Computed values

Q: What does DFT-HSE06 give for Nb on C's site in C (Fd-3m) (charge 0, spin 1/2, about D2d symmetry, nucleus: Nb with 12 C at 1.89 to 2.59 Å, part of the defect and with the most spin) (remark: transition-metal guests' couplings missed their lab check; much of the isotropic part may be the PAW potential's error; the PAW potential put a test molecule's isotropic part far off; the orbital term is left out, and may be large)?
A: The ⁹³Nb principal hyperfine coupling constant of smallest magnitude is -23.5 MHz, the intermediate-magnitude principal value of the ⁹³Nb hyperfine tensor is -23.5 MHz, the principal component of A(⁹³Nb) with the largest absolute value is -259 MHz and the core-polarisation (CP) term in the isotropic HFCC of niobium-93 is -35.9 MHz.